NbW2B4 (space group Immm) by DFT (r2SCAN) => incompressibility 337 GPa
Cs4SrSn3Se9 (space group R3), (12-32) surface by r2SCAN+rVV10 (remark: perhaps lowered by a distortion) => surface energy per unit area 0.5 J/m^2